With r2SCAN, we obtain for Ca2HfNF5 [Imm2] a formation energy of -3.60 eV/atom.

With r²SCAN+U, we obtain for Na2BeVF6 [Fm-3m] a formation energy of -3.04 eV/atom.

With r2SCAN, we obtain for HfVGe [I4/mmm, tetragonal] a formation energy of -0.69 eV/atom.

Calculations on BS [P42/m, tetragonal] with r²SCAN+rVV10 yield a formation energy of -0.42 eV/atom.

With r2SCAN, we obtain for SrAgSi [P63/mmc, hexagonal] a formation energy of -0.36 eV/atom.

With r2SCAN, we obtain for K2Pb2Ge2O7 [P-3, trigonal] a formation energy of -1.76 eV/atom.

Calculations on Li2ZnSe2 [P2/m, monoclinic] with r2SCAN yield a formation energy of -1.16 eV/atom.

Calculations on Mn2ZnH [I-4m2] with r2SCAN yield a formation energy of -0.08 eV/atom.

Calculations on ThGeTe4 [Cmc21, orthorhombic] with rev-vdW-DF2 yield a formation energy of -0.64 eV/atom.

Calculations on LiAgMgS2 [P3m1] with r2SCAN yield a formation energy of -1.07 eV/atom.

Calculations on NaAuZn [P4/nmm, tetragonal] with PBE yield a formation energy of -0.26 eV/atom.

Calculations on Tl2La2SnTe5 [Cm, monoclinic] with r²SCAN+rVV10 yield a formation energy of -1.10 eV/atom.

Calculations on BeVO2(PO4) [P1] with r2SCAN yield a formation energy of -2.57 eV/atom.

Calculations on Ta2ZnC [P63/mmc, hexagonal] with PBEsol yield a formation energy of -0.44 eV/atom.

With r2SCAN, we obtain for TiFeGe [F-43m, cubic] a formation energy of -0.21 eV/atom.

Calculations on NaLiHgS2 [P3m1, trigonal] with r2SCAN yield a formation energy of -0.96 eV/atom.

Calculations on Ni2BeZn [P4/mmm] with r2SCAN yield a formation energy of -0.35 eV/atom.

Calculations on LiBa2Mg2N3 [P63/mmc, hexagonal] with r2SCAN yield a formation energy of -0.59 eV/atom.

With r2SCAN, we obtain for Lu2Hf2TaAg3 [P4/nmm, tetragonal] a formation energy of -0.14 eV/atom.

With PBEsol, we obtain for PdTl [P6/mmm, hexagonal] a formation energy of -0.23 eV/atom.

Calculations on ThTe5 [P4/mcc, tetragonal] with r²SCAN+rVV10 yield a formation energy of -0.57 eV/atom.

Calculations on RbLu2F7 [I-4m2] with r2SCAN yield a formation energy of -4.06 eV/atom.

Calculations on RbNbS3 [Cmc21] with r2SCAN yield a formation energy of -1.28 eV/atom.

With r2SCAN, we obtain for Ca2Ti3O8 [C2/m, monoclinic] a formation energy of -3.42 eV/atom.